{"compound": "AlV₅(100) surface", "space_group": "Cmmm", "system": "film thickness 8.6 Å", "method": "r2SCAN", "surface energy per unit area [J/m2]": 2.62}
{"compound": "NbTi5C6", "space_group": "C2/m", "system": "(010) surface, 4.6 Å film", "method": "r²SCAN+SOC", "remark": "doubtful: it includes the strain energy of another functional's geometry", "surface energy per unit area [J/m2]": 3.89}
{"compound": "Ag₂GaInY₄(112̄0) surface", "space_group": "R3̄m", "system": "film thickness 7.7 Å", "method": "r2SCAN", "surface energy per unit area [J/m2]": 1.08}
{"compound": "Ru₅Si₄Ta(101) surface", "space_group": "P4/mmm", "system": "film thickness 11.4 Å", "method": "HSE06", "remark": "doubtful: it includes the strain energy of another functional's geometry", "surface energy per unit area [J/m2]": 2.87}
{"compound": "F₆PdRu(101̄0) surface", "space_group": "R3̄", "system": "film thickness 5.8 Å", "method": "PBEsol", "surface energy per unit area [J/m2]": 0.34}
{"compound": "NiSi₂Sr(101̄0) surface", "space_group": "R3̄m", "system": "film thickness 6.7 Å", "method": "HSE06", "remark": "doubtful: it includes the strain energy of another functional's geometry", "surface energy per unit area [J/m2]": 1.28}
{"compound": "SbScTe(100) surface", "space_group": "I4/mmm", "system": "film thickness 6.2 Å", "method": "PBEsol", "surface energy per unit area [J/m2]": 0.84}
{"compound": "Co₅Ni₄Pt₄(100) surface", "space_group": "I4/m", "system": "film thickness 9.2 Å", "method": "PBEsol", "surface energy per unit area [J/m2]": 2.55}